Simulation summary

Formula & Space group & System & Theory & Remark & Result \\
\hline
wurtzite AlN with Zn on 16.7% of the cation sites and V on 8.33% of the cation sites & - & stress-free, one quasi-random Al36Zn8V4N48 cell & r²SCAN+rVV10 & - & volume per cation 21.36 Å3; c/a 1.603; mean internal coordinate u 0.3801 \\
interstitial Ru in amorphous TiO₂ & - & E_F = (E_VBM + E_CBM)/2 & DD-PBE0 on r²SCAN geometries & not checked against measurements; a learned potential made the glass & thermodynamically stable charge state 4 e \\
beta-Ga₂O₃ & C2/m & B–vacancy pair moving on the Ga sublattice, path: the lowest for long-range travel along one line, charge -3 & r2SCAN & not checked against measurements & migration energy 2.13 eV \\
rutile SnO2 & P42/mnm & As on Sn's site, charge +1, atom: Sn with 6 O at 2.03 to 2.13 Å, 3.2 Å from the defect & HSE06 ΔSCF on r²SCAN geometries & such values missed their lab check, which had only other elements & Sn 3d BE shift vs. pristine crystal 0.55 eV \\
H interstitial in 10:1:1 (In:Ga:Zn) amorphous In-Ga-Zn oxide & - & 177-atom supercell, sample 5 & HSE06 & a learned potential made the glass; the activation energy is too high, to judge by measurements & long-range E_m from the lowest-energy site in the +1 charge state 1.50 eV \\
gas-phase fragmentation reaction [Ti(SH)₂]⁺ → [SH]⁺ + Ti(SH) & - & - & ωB97M-V//ωB97X-D3(BJ) & not checked against measurements & ΔE_diss(0 K) 6.57 eV \\
bare Ru(0001) & - & reaction HfI4 → HfI3* + I* at a full inhibitor layer of butanal (bound by butanal → C4H7O* + ½ H2; 3.8 per nm²), less one molecule per cell,, 1.57 nm² cell, gas at 10 Pa & transition-state theory on optB88-vdW//r²SCAN+rVV10 & not checked against measurements; from a constrained structure, not a true saddle; the inhibitors move aside, over an unknown barrier; with estimated vibrations & log10(net TOF / s⁻¹) at 150 °C, without competing reactions 4.0; log10(net TOF / s⁻¹) at 250 °C, without competing reactions 3.9; log10(net TOF / s⁻¹) at 350 °C, without competing reactions 3.9 \\
CCN* → CN* + C* step on silicon-terminated C54-TiSi₂(111) & - & - & optB88-vdW//rev-vdW-DF2 & the same calculation in rev-vdW-DF2 missed its lab check; the surface itself rearranges & activation energy from the adsorbed reactant 0.88 eV \\
gas-phase ion-pair formation e⁻ + Pd(allyl)(NH2) → Pd(allyl)⁺ + NH2⁻ + e⁻ & - & - & CCSD(T)//ωB97X-D3(BJ) & not checked against measurements & 0 K thermochemical threshold energy 8.64 eV \\
gas-phase abstraction reaction of NbI₅ with SiH₃ to give NbI₄ and SiH₃I & - & - & r²SCAN-D4//ωB97X-D3(BJ) & the same calculation in ωB97M-V missed its lab check on transition metals' reaction enthalpies & ΔH of reaction at 298 K -161.9 kJ mol⁻¹ \\
amorphous InGaZnO4 of low density (5.24 g/cm³) & - & O atom (bonded to 2 Ga and 1 Zn; 3.07 Å from the defect) at an O vacancy (charge +2; the missing O was bonded to 1 In, 1 Ga and 1 Zn; nearest metals In at 2.3 Å, Zn at 2.4 Å, Ga at 2.8 Å, In at 3.1 Å and Ga at 3.4 Å) & LAK on r²SCAN geometries & such values missed their lab check; a learned potential made the glass & electric quadrupole coupling constant C_Q of the O-17 nucleus 4.66 MHz \\
the aqueous cleavage of the Si-N bond of Si(NH2)3-NHSi(CH3)3 (a cluster model of SiCN) by H3PO4 & - & 3 further explicit waters, etchant at 1 mol/L, an alternative to the lowest path found, associative path & ωB97M-V/C-PCM//B3LYP-D4 & this method missed its lab check; ωB97M-V's Si-N barriers are far below those from measured etch rates & Gibbs energy of activation at 25 °C taken as the largest increase from the reactants or any preceding minimum 47.4 kJ mol⁻¹ \\
gas-phase reaction MoOF4 + Si(OH)(OSiH3)3 → MoO(OSi(OSiH3)3)F3 + HF & - & second reactant: a molecular model of a lone silanol; surface modeled: silica & PBE0-D3(BJ)//ωB97X-D3(BJ) & not checked against measurements; the new group bends back onto the metal, which a surface may not allow & ΔH of reaction at 298 K -12.5 kJ mol⁻¹ \\
reaction SiH2Br* → SiH2* + Br* on Si-terminated ZrSi2(021) (axes c < a < b) & - & - & optB88-vdW//rev-vdW-DF2 & the same calculation in rev-vdW-DF2 missed its lab check & activation energy from the adsorbed reactant 0.47 eV \\
OSG network (SiCOH) of composition Si₃₂C₁₆O₄₈H₃₂ whose bridging units are 25% CH₂ & - & reaction Si-O + H2O → Si-OH + H-O of one molecule with one Si-O bond, at one 1.62 Å bond picked for a low product, with the attacked Si bonded to 4 O, and the leaving O to 2 Si at an angle of 162° to the bond, with the molecule beside it, before it reacts & r²SCAN+rVV10 & the glass is a bond-switching model & net Bader charge of the silicon atom under attack 3.28 e; net atomic charge of the leaving O from Bader analysis -1.64 e; q_Bader(O of the molecule) -1.26 e; q_Bader(transferred H) 0.62 e \\
gaseous RuMe4 & - & name: tetramethylruthenium & binary-encounter-Bethe (BEB) theory on Hartree-Fock orbitals with an ωB97M-V threshold & not checked against measurements; Hartree-Fock's electronic state may differ from DFT's; may be too high, from the shift of the highest orbital & Maxwellian-averaged ionization rate coefficient at an electron temperature of 2 eV 1.5e-15 m³/s; Maxwellian-averaged ionization rate coefficient at an electron temperature of 3 eV 8e-15 m³/s; Maxwellian-averaged ionization rate coefficient at an electron temperature of 5 eV 3.8e-14 m³/s; Maxwellian-averaged ionization rate coefficient at an electron temperature of 10 eV 1.6e-13 m³/s \\
calcium nickel boride CaNi₁₂B₆ & R-3m & r2SCAN-optimized geometry & PBEsol + Boltzmann transport with a constant relaxation time & the same calculation in r2SCAN missed its lab check on Hall coefficients for a constant mean free path & ordinary Hall effect (OHE) coefficient in a weak a-axis magnetic field at 295 K (negative for electrons) -0.648 ×10⁻¹⁰ m³/C; ordinary Hall resistivity per unit field ρ_H/B at 295 K for weak B along c (negative for electron-like conduction) 0.418 ×10⁻¹⁰ m³/C; ordinary Hall coefficient R_0 in the weak-field limit at 295 K, averaged over directions (negative for electron-like carriers) -0.293 ×10⁻¹⁰ m³/C \\
CHCHCCH(a) → CHCHC(a) + CH(a), θ-CuAl₂(001), Al termination & - & - & harmonic transition-state theory on r²SCAN+rVV10//rev-vdW-DF2 & the same calculation in rev-vdW-DF2 missed its lab check on barriers & 200 °C forward rate constant, log10(k/s⁻¹) 2.4; 300 °C forward rate constant, log10(k/s⁻¹) 4.2; 400 °C forward rate constant, log10(k/s⁻¹) 5.4; log10 of the reverse reaction rate per site in s⁻¹ at unit coverages and 300 °C 0.7 \\
the gas-phase protolysis Ti(N(CH3)2)4 + HCl → Ti(N(CH3)2)3Cl + HN(CH3)2 & - & - & ωB97X-D3(BJ) & - & ΔS of reaction at 1 bar and 298 K 20.4 J/(mol K); ΔZPVE from reactants to products 17.0 kJ mol⁻¹ \\
anti-CdI2-type Ti2O & P-3m1 & - & r²SCAN + Boltzmann transport with electron-phonon scattering & this method missed its lab check & phonon-limited electrical resistivity along a at 295 K 27.2 micro-ohm cm; phonon-limited electrical resistivity along c at 295 K 12.2 micro-ohm cm; phonon-limited electrical resistivity at 295 K from the direction-averaged conductivity 19.3 micro-ohm cm; electron mean free path at 295 K, ρλ/ρ_ph 8.15 nm \\
gas-phase dissociation Ga(MeCp)Me → Ga(MeCp) + CH3 & - & - & B2GP-PLYP-D3(BJ)//ωB97X-D3(BJ) & not checked against measurements & BDE at 0 K 0.27 eV \\
amorphous InGaZnO_x (In/Ga/Zn molar ratio 4/2/3) & - & In atom (neighbours O at 2.06, 2.10, 2.11, 2.17 and 2.22 Å; nearest metal In at 3.24 Å; 4.01 Å from the defect) at an O vacancy (charge +1; the missing O was bonded to 2 In and 1 Ga; nearest metals Ga at 1.7 Å, In at 2.0 Å, In at 2.1 Å, In at 3.1 Å and Ga at 3.2 Å) & r2SCAN & not checked against measurements; a learned potential made the glass; this method's Ga and In couplings were 30 to 70% too small in two measured radicals; the isotropic part lacks core polarization; this form is never the stable one in HSE06 & ¹¹⁵In Fermi contact hyperfine coupling 184 MHz; smallest-magnitude principal value of the ¹¹⁵In hyperfine tensor 179 MHz; ¹¹⁵In HFCC (intermediate-magnitude principal component) 179 MHz; principal ¹¹⁵In hyperfine coupling constant of greatest magnitude 193 MHz \\
bare Cu(111) & - & surface Cu atom (bonded to 9 Cu, and to Cl and Mo of the adsorbate; 0.1 Å above the adsorbate-free surface's top heavy atom; one of 2 alike) beside the adsorbed product of the step MoCl3* → MoCl2* + Cl* (earlier: MoCl5 dissociates at its bond to Cl, then the fragment gives Cl to the face), coverage 1.14 per nm² & r²SCAN ΔSCF on r²SCAN+rVV10 geometries & its lab check passed, but had no case like this; the product may have lower forms & Cu 2p3/2 core-electron binding energy (CEBE) from E_F on a scale anchored to one measured line 932.61 eV; Cu 2p3/2 BE shift from the substrate signal -0.19 eV; initial-state part of BE(Cu 2p3/2) − BE(substrate Cu 2p3/2) -0.29 eV; Cu 2p3/2 final-state shift vs. the substrate line 0.10 eV \\
adsorbed H₂O on a fluorinated monoclinic HfO₂ (-111) surface carrying 18.3 F atoms per nm² & - & not dissociated, surface concentration 0.76E14 cm-2 & r²SCAN+rVV10 & the surface is metastable, as it has a lower form; a bond of the surface opens & surface distortion energy 0.53 eV; distortion energy of the adsorbate, E_dist,ads 0.04 eV; interaction energy (E_int) of the distorted fragments, adsorbate and surface -1.75 eV; nonlocal correlation contribution to the adsorption energy (dispersion) -0.16 eV; ΔZPVE upon adsorption 0.13 eV; highest-frequency harmonic mode of the adsorbate 3788 cm⁻¹ \\